Computed values

hafnon (HfSiO4), point defect Si_Hf, charge -1, spin 1/2, about C1 symmetry, nucleus: O with 2 Si at 1.67 to 1.78 Å and 1 Hf at 2.22 Å, 1.78 Å from the atom with the most spin / PBEsol on HSE06 geometries / isotropic hyperfine parameter a for ¹⁷O: -18.8 MHz / b(¹⁷O) in A∥ = a + 2b: -5.74 MHz / ¹⁷O quadrupolar coupling constant CQ: 4.06 MHz / net spin within the atom's Voronoi cell: 0.033 electrons
Ge substituting for Sn in free-standing monolayer 1T-SnSe2 / HSE06 hybrid DFT (remark: depends on the cell's size; such values missed their lab check) / E(0/-1) - E_VBM: 1.66 eV / E_CBM - E(0/-1): -0.14 eV / (0/-1) transition level referenced to vacuum: -4.92 eV
chlorine–cesium neutral-atom pair in isolation, head-on approach along the lowest potential curve found, at the stated c.m. energy / scalar-relativistic LDA (remark: not checked against measurements) / minimum interatomic separation R_min in a collision at 1000 eV: 0.591 Å / minimum interatomic separation R_min in a collision at 3000 eV: 0.3998 Å
amorphous form of InGaZnO4, Ga atom (with a share of the trapped electrons; neighbours O at 1.82, 1.95 and 1.95 Å; nearest metal Zn at 2.81 Å; 1.39 Å from the defect) at an O vacancy (charge 0; the missing O was bonded to 2 In, 1 Ga and 1 Zn; nearest metals Ga at 1.4 Å, In at 2.0 Å, Zn at 2.5 Å, In at 2.7 Å and Zn at 3.2 Å) / LAK ΔSCF on r²SCAN geometries (remark: not checked against measurements; a learned potential made the glass) / ΔEB(Ga 2p) with respect to the pristine-film Ga average: -0.65 eV
amorphous mixed oxide of indium, gallium and zinc in the atomic proportions 3:1:1, O atom (neighbours In at 2.24 Å (which has 6 O), In at 2.28 Å (5 O), In at 2.32 Å (6 O), Zn at 2.32 Å (5 O), In at 2.38 Å (6 O)), pristine structure from quench run 3, 1 eV line broadening, absolute energy scale set by the measured peak of ZnO / r²SCAN with a full core hole (remark: such values missed their lab check; a learned potential made the glass) / O K-edge onset energy (σ = 0.25 Mb): 531.21 eV / centroid energy of the O K-edge absorption spectrum between 528 and 548 eV: 537.89 eV / O K-edge XAS peak position (1st of 2 peaks): 533.1 eV / energy of the 2nd of 2 peaks in the O K-edge XANES: 538.7 eV
intermediate in the aqueous cleavage of the Si-O bond of Si(CH3)(OH)2-OSi(OH)3 (a cluster model of a low-k organosilicate) by F⁻, 3 further explicit waters, etchant at 1 mol/L, associative path; at this point: adduct / ωB97M-V/SMD//B3LYP-D4 / Wiberg bond order (WBO) of the silicon–oxygen bond to the leaving group: 0.51 / net atomic charge of the silicon centre from intrinsic atomic orbitals: 1.82 e / q_IAO(leaving O): -1.03 e / Si-F WBO (newly formed bond): 0.45
zincblende SiC, point defect Hf_C, q = +2, off-site relaxation to a geometry resembling Hf_i + neighboring vacancy / r2SCAN meta-GGA / distance r(Hf–C) to the 3 nearest C atoms adjacent to Hf or to its site before relaxation: 2.17 Å / k_stretch(Hf–C) for the 3 nearest C neighbouring Hf or its starting site: 10.8 eV/Å² / distance r(Hf–Si) to the 3 nearest Si atoms adjacent to Hf or to its site before relaxation: 2.36 Å / k_stretch(Hf–Si) for the 3 nearest Si neighbouring Hf or its starting site: 17.9 eV/Å² / distance r(Hf–Si) to the 4th nearest Si (counting atoms neighbouring Hf or its site before relaxation): 3.02 Å / k_stretch(Hf–Si) for the 4th closest Si to Hf among those adjacent to it or to its initial site: 1.5 eV/Å²
H-terminated Si0.25Ge0.75(001)-(2×1) apart from the reaction site, reaction SiHCl3(g) → SiHCl2* + Cl* (dissociative adsorption) at the two atoms of one dimer (bare Si and bare Si), surface cell area 2.51 nm² / RPBE//r²SCAN+rVV10 (remark: r2SCAN+rVV10 missed its lab check on barriers; one random arrangement of the alloy) / activation energy with respect to the adsorbed reactant: 0.19 eV / ETS relative to separated reactants: 0.46 eV / reverse barrier: 1.95 eV / overall kinetic barrier (largest cumulative energy climb between any state and a later one): 0.46 eV
amorphous Hf2Si2O5N2 network, reaction Si-O + H2O → Si-OH + H-O of one molecule with one Si-O bond, at one Si–O–Si bridge of 132° chosen for a low-energy transition state and product, scissile bond 1.62 Å, 3 O and 1 N around the attacked Si, 2 Si around the leaving O / rev-vdW-DF2 on r²SCAN+rVV10 geometries (remark: the same calculation in r2SCAN+rVV10 missed its lab check on reaction energies; a learned potential made the glass; other bonds change too; the search is unsure in glasses with a metal; includes a lasting rearrangement of the glass) / net reaction energy E_rxn (reference: molecule in vacuum and empty glass matrix, negative values favorable): -0.75 eV
amorphous mixed oxide of indium, gallium and zinc in the atomic proportions 5:1:3, O vacancy (charge +1; the missing O was bonded to 2 In, 1 Ga and 1 Zn; nearest metals Ga at 2.1 Å, In at 2.2 Å, In at 2.5 Å, Zn at 2.5 Å and In at 3.5 Å) / r2SCAN meta-GGA (remark: not checked against measurements; a learned potential made the glass; the structure isn't a minimum in HSE06; it may ionize in a larger cell; this form is never the stable one in HSE06) / RMS field spread σB of the whole In, Ga and H EPR hyperfine pattern about its center of gravity: 91.7 mT / second-moment width √M2 of the full In, Ga and H ESR hyperfine envelope omitting the nucleus with the largest share of M2: 50.2 mT / spin PR (fraction of the ~170-atom supercell): 0.113
h-BN (P63/mmc), interstitial H next to interstitial H, at the measured lattice, charge -1, spin 1/2, about C2h symmetry / PBEsol on HSE06 geometries (remark: this charge is never the stable one) / net unpaired spin on all boron atoms combined: 0.41 electrons / net unpaired spin on all hydrogen atoms combined: 0.37 electrons / net unpaired spin on all nitrogen atoms combined: 0.22 electrons
bare TiN(100) slab, reaction [C4H9O3P]H* + Mo(NtBu)2(NMe2)2 → [C4H9O3P]Mo(NtBu)2(NMe2)* + HNMe2 (Mo(NtBu)2(NMe2)2 = bis(tert-butylimido)bis(dimethylamido)molybdenum) at a full inhibitor layer of butylphosphonic acid (bound by BuPO3H2 → PC4H10O3* + ½ H2; 5.6 per nm²), 1.78 nm² surface unit cell / r²SCAN+rVV10 (remark: not checked against measurements; from a constrained structure, not a true saddle) / ETS relative to the separated reactants: 8.58 eV
AuCu3-type LaSn3 / DFT (PBEsol) (remark: not checked against measurements; the lattice has imaginary phonons at 295 K in one or more functionals) / ballistic conductance per unit area across the (001) plane: 0.815 ×10¹⁵ S/m² / ballistic conductance per unit area across the (110) plane: 0.797 ×10¹⁵ S/m² / ballistic conductance per unit area across the (111) plane: 0.794 ×10¹⁵ S/m² / mean ballistic G/A, averaged over all planes: 0.807 ×10¹⁵ S/m²
Rh(111) surface (Fm-3m) / r²SCAN+rVV10//rev-vdW-DF2 (remark: not checked against measurements) / E_surf: 2.67 J/m^2
RuAl(320) surface (Pm-3m), unreconstructed, vicinal to (110), most stable step-edge termination (PBEsol, mid-range chemical potentials), lowest-coordinated atom 8-fold Al, excess of 0.5 Al atoms per period relative to bulk plus terraces / DFT (PBEsol) (remark: not checked against measurements) / E_surf (chemical potentials midway between the pure elements' limits): 2.32 J/m^2
Si, (V_Si + C_Si) complex, charge -1, Cs symmetry, local vibrational mode: the 2nd highest of 2 / r2SCAN meta-GGA / harm. freq.: 777 cm⁻¹ / harmonic mode frequency ω (64-site supercell, Brillouin zone sampled at one point): 747 cm⁻¹ / harmonic vibrational wavenumber after ¹²C → ¹³C isotopic substitution of the defect's C: 753 cm⁻¹ / wavenumber ν̃ in the harmonic approximation (Si-30 replacing one Si-28 atom 1.87 Å away from the defect's C): 774 cm⁻¹
H-terminated Ge(110), reaction SiH3(g) + H* → SiH4(g) (abstraction by a radical) at a surface Ge atom, surface cell area 1.36 nm² / r²SCAN+rVV10 / ZPE correction to the reaction energy, separated reactants → separated products: 0.07 eV
amorphous HfO2 with a surface OH density of 6.7 nm⁻², Zr atom (in C8H25N4Zr; bonded to 4 N, and to 2 O of the surface) of reacted Zr(NMe2)4 (turned into C8H25N4Zr (with H from the slab, on Hf and O)), areal coverage of 0.84 per square nanometer / r²SCAN ΔSCF on r²SCAN+rVV10 geometries (remark: its lab check passed, but had no case like this; one small patch, and a learned potential made the glass; its calibration, in a metal, may not carry over; other products may be lower; less sure for a transition metal in a compound) / Zr 3d5/2 BE (vs. E_vac of the adsorbate-free surface, one-point calibration to experiment): 185.84 eV
Pb adatom on free-standing single-layer hexagonal BN with an SW defect, at its adsorption site for approach from above, sheet supercell of 72 atoms / HSE06+rVV10 on r²SCAN+rVV10 geometries (remark: the atom heals the defect) / HOMO level, with the atom-side vacuum level as zero: -5.32 eV / E_LUMO − E_vac (atom side): -2.37 eV
technetium–iridium neutral-atom pair in isolation, lowest electronic state found, relative to the separated-atom limit / scalar-relativistic PBE0 (remark: not checked against measurements; lacks spin-orbit coupling, which matters here) / interatomic potential at 1.8 Å: -0.649 eV / interatomic potential at 2 Å: -2.709 eV
amorphous mixed oxide of indium, gallium and zinc in the atomic proportions 1:3:6, O atom (bonded to 4 Zn; 3.40 Å from the defect) at an O vacancy (charge +2; the missing O was bonded to 1 Ga and 2 Zn; nearest metals Zn at 1.9 Å, Ga at 2.4 Å, Zn at 2.5 Å, Ga at 2.8 Å and Zn at 3.6 Å) / r2SCAN meta-GGA (remark: not checked against measurements; a learned potential made the glass; without the cell's charged background, about 0.2 eV higher per unit of positive charge; with the core hole its sign may differ) / O 1s XPS binding energy shift (initial-state approximation) referenced to the mean of all O sites in the defect-free film: -0.10 eV / defect-induced initial-state shift in the O 1s binding energy of the same atom: -0.09 eV
CHC* dissociation into CH* and C* on the Ni/Si-terminated NiSi(111) surface / rev-vdW-DF2 (remark: the saddle has no imaginary mode on a rigid slab; the surface itself rearranges; the barrier may be too low, as DFT didn't follow the whole path) / C–C distance at the transition state (breaking bond): 2.25 Å / total net Bader charge of the adsorbed species in the TS geometry: -3.00 e / ZPE(TS) − ZPE(reactant state): -0.06 eV
AgTaO3 in its perovskite form, fully relaxed, R-3c, pseudocubic setting, a ≤ b ≤ c / DFT (PBEsol) (remark: not checked against measurements) / mean bridging-anion bond angle between neighbouring octahedra: 158.4 deg / max. cell-angle deviation from 90°: 1.1 deg
the gas-phase dissociative electron attachment e⁻ + GaF3(NHMe2) → GaF2(NHMe2)⁻ (as loosely held pieces) + F / PBE0-D3(BJ)//ωB97X-D3(BJ) (remark: not checked against measurements) / thermodynamic threshold energy at 0 K: 3.51 eV